First-principles data

crystal	space group	functional	min. Ag–1NN distance [Å]	first-shell Ag bond distance (max.) [Å]
ordered Sr0.75Ca0.25Ag2	C2	r²SCAN	2.766	3.534
Ag7Cu3	C2/m	r²SCAN	2.615	3.016
ordered Ag2Si0.5Ge0.5S3	Cm	r²SCAN	2.495	2.608
Co2Ag3Al2	C2/m	r²SCAN	2.635	3.024